Calculated properties

CoPdAg2In [P3m1], under biaxial strain of +0.8% in the (0001) plane by MACE-MPA-0 (machine-learned potential) => energy relative to the unstrained cell 1.088 meV/atom, mean in-plane stress, positive in tension 1.171 GPa
YMoN3 [Ama2], +1.5% (010) biaxial strain, out-of-plane dimension fixed by PBEsol => energy relative to the unstrained cell 6.502 meV/atom, mean in-plane stress, positive in tension 4.648 GPa
CoCuIn3 [P3m1], under biaxial strain of +3% in the (11-20) plane by SevenNet-0 (machine-learned potential) => energy relative to the unstrained cell 8.707 meV/atom, mean in-plane stress, positive in tension 2.289 GPa
SrCa3O4 [Pm-3m], +2% biaxial strain in the (001) plane by PBEsol+D3(BJ) => energy relative to the unstrained cell 8.698 meV/atom, mean in-plane stress, positive in tension 4.699 GPa
AlSb [F-43m], +1.5% biaxial strain in the (110) plane, other dimensions held by r2SCAN => energy relative to the unstrained cell 5.447 meV/atom, mean in-plane stress, positive in tension 1.914 GPa
chalcopyrite lithium indium telluride, under biaxial strain of +2.4% in the (110) plane by PBEsol+D3(BJ) => energy relative to the unstrained cell 4.931 meV/atom, mean in-plane stress, positive in tension 1.162 GPa
Cu2Ga2STe3 [C2], under biaxial strain of -1% in the (001) plane by r²SCAN+SOC => energy relative to the unstrained cell 1.569 meV/atom, mean in-plane stress, positive in tension -1.017 GPa
CoNiTe2O2 [P4mm], under biaxial strain of -1.2% in the (001) plane by PBEsol (remark: doubtful) => energy relative to the unstrained cell 3.003 meV/atom
zinc-blende gallium nitride [F-43m], under biaxial strain of +2.4% in the (110) plane by LDA => energy relative to the unstrained cell 16.07 meV/atom, mean in-plane stress, positive in tension 9.368 GPa
Sr3Al2As3P [C2], -1.2% uniaxial deformation along [100] by r2SCAN => energy relative to the unstrained cell 0.981 meV/atom, uniaxial stress, positive in tension -0.988 GPa
cubic Laves phase YbCo2, +3% (001) biaxial strain, out-of-plane dimension fixed by LDA (remark: doubtful) => energy relative to the unstrained cell 19.94 meV/atom, mean in-plane stress, positive in tension 7.625 GPa
Pb3SnSe3Te [R3m], under biaxial strain of -3% in the (0001) plane by GFN1-xTB (tight binding) => energy relative to the unstrained cell 11.51 meV/atom, mean in-plane stress, positive in tension -2.209 GPa
Na2Pb2S3 [C2/m], -0.75% uniaxial deformation along [001] by r2SCAN => energy relative to the unstrained cell 0.144 meV/atom, uniaxial stress, positive in tension -0.210 GPa
B2PSb [R3m], under biaxial strain of +4.5% in the (0001) plane by r2SCAN => energy relative to the unstrained cell 54.53 meV/atom, mean in-plane stress, positive in tension 12.01 GPa
VRhZn [P4/nmm], -3% (001) biaxial strain, out-of-plane dimension fixed by r²SCAN+D3(BJ)-ATM => energy relative to the unstrained cell 37.52 meV/atom, mean in-plane stress, positive in tension -16.22 GPa
HfTi3Si2C6 [P3m1], +1.5% biaxial strain in the (0001) plane, other dimensions held by r2SCAN => energy relative to the unstrained cell 7.224 meV/atom, mean in-plane stress, positive in tension 5.930 GPa
orthorhombic cesium lead bromide, +2.4% uniaxial deformation along [100] by r2SCAN => energy relative to the unstrained cell 0.753 meV/atom, uniaxial stress, positive in tension 0.247 GPa
GaAlSeS [P3m1], -2% biaxial strain in the (0001) plane by r²SCAN+D3(BJ) => energy relative to the unstrained cell 8.366 meV/atom, mean in-plane stress, positive in tension -2.916 GPa
CsAuF6 [R-3], -1% biaxial strain in the (10-10) plane by vdW-DF-C09 => energy relative to the unstrained cell 0.669 meV/atom, mean in-plane stress, positive in tension -0.682 GPa
ilmenite-type LiNbO3 [R-3], +1.5% shear strain between [1-100] and [11-20] by PET-OMat-S (machine-learned potential) => energy relative to the unstrained cell 0.405 meV/atom, shear stress 0.745 GPa
Cu2HgSiS4 [Pc], [001]–[010] shear strain: +3% by PBEsol => energy relative to the unstrained cell 1.463 meV/atom, shear stress 0.830 GPa
chalcopyrite magnesium germanium phosphide, under biaxial strain of +2% in the (100) plane by PBEsol => energy relative to the unstrained cell 4.936 meV/atom, mean in-plane stress, positive in tension 1.768 GPa
InAlTe3 [P21/m], +1.2% shear strain between [010] and [001] by r²SCAN+D3(BJ) => energy relative to the unstrained cell 0.098 meV/atom, shear stress 0.074 GPa
Sr3Sc2O5S [P4/mmm], under biaxial strain of +2.25% in the (001) plane by PET-MAD-S 1.6 (machine-learned potential) => energy relative to the unstrained cell 11.48 meV/atom, mean in-plane stress, positive in tension 4.991 GPa